Computed values

TaSn$_{2}$ [Fddd] / DFT-r2SCAN / ΔH$_{f}$: 0.01 eV atom⁻¹
PdHgCd$_{2}$ [I4/mmm] / DFT-r2SCAN / ΔH$_{f}$: -0.18 eV atom⁻¹
Tb$_{6}$MgO$_{6}$Cl$_{8}$ [P$\bar{3}$m1] / DFT-r2SCAN / ΔH$_{f}$: -3.27 eV atom⁻¹
BaPtBr$_{6}$ [F$\bar{4}$3m] / r2SCAN+rVV10 / ΔH$_{f}$: -1.15 eV atom⁻¹
Ca$_{2}$Ag [Pnma] / r2SCAN+rVV10 / ΔH$_{f}$: -0.18 eV atom⁻¹
Bi$_{2}$PtSe$_{2}$S$_{3}$ [P$\bar{3}$m1] / r2SCAN+D4 / ΔH$_{f}$: -0.40 eV atom⁻¹
Na$_{4}$UO$_{5}$ [I4/m] / DFT-r2SCAN / ΔH$_{f}$: -2.53 eV atom⁻¹; vs lab value: formation enthalpy = -2457 kJ/mol, or -2.5465 eV/atom (298.15 K)
CaGeTe$_{2}$ [P4/mmm] / r2SCAN+rVV10 / ΔH$_{f}$: -0.92 eV atom⁻¹
Ba$_{2}$CeTiO$_{6}$ [C2/m] / DFT-r2SCAN / ΔH$_{f}$: -3.41 eV atom⁻¹
Na2NiP2 [P21/c] / DFT-r2SCAN / ΔH$_{f}$: -0.49 eV atom⁻¹
LuGeTaO6 [P312] / r2SCAN+rVV10 / ΔH$_{f}$: -2.95 eV atom⁻¹
LiIr2Si [Fm-3m] / DFT-r2SCAN / ΔH$_{f}$: -0.74 eV atom⁻¹
BiMg2InO6 [R3] / DFT-HSE06 / ΔH$_{f}$: -1.80 eV atom⁻¹
Zr$_{2}$BTe [P6$_{3}$/mmc] / r2SCAN+rVV10 / ΔH$_{f}$: -0.96 eV atom⁻¹
Na$_{2}$TlTaSe$_{4}$ [Fmm2] / DFT-r2SCAN / ΔH$_{f}$: -1.01 eV atom⁻¹
rubidium lithium molybdate [Pc] / DFT-r2SCAN / ΔH$_{f}$: -2.31 eV atom⁻¹